Calculated properties

According to DFT (r2SCAN), HfN4Zn4 in C2/c, no. 15 has a formation energy of -0.5 eV per atom.

At the r2SCAN+rVV10 level, Fe2HfSe4 in P-1, no. 2 shows a formation energy of -0.9 eV per atom.

At the DFT (r2SCAN) level, BiCu5Y2 in Pmm2, no. 25 shows a formation energy of -0.4 eV per atom.

According to HSE06+D3, ordered GeSe0.8S0.2 in Cmcm, no. 63 has a formation energy of -0.2 eV per atom.

According to HSE06+D3, Ag3CuSTe in P2_1/m, no. 11 has a formation energy of -0.1 eV per atom.

At the r2SCAN+rVV10 level, AlBCoCrSe6 in C2/m, no. 12 shows a formation energy of -0.5 eV per atom.

According to r2SCAN+rVV10, Ag2IO6Tl in R-3, no. 148 has a formation energy of -0.4 eV per atom.

At the DFT (r2SCAN) level, Ga2S6V3 in P-3m1, no. 164 shows a formation energy of -1.1 eV per atom.

According to DFT (r2SCAN), Re2FePd in P-6m2 has a formation energy of 0.2 eV per atom.

According to DFT (r2SCAN), Ga3N5W in Pc, no. 7 (no spin) has a formation energy of -0.5 eV per atom.

At the DFT (r2SCAN) level, Be3N2 in Ia-3 shows a formation energy of -1.2 eV per atom. In the lab, it shows a formation enthalpy of -134.5 kcal/mol (298 K).

At the DFT (r2SCAN) level, AlO4V in P2/c, no. 13 shows a formation energy of -2.8 eV per atom.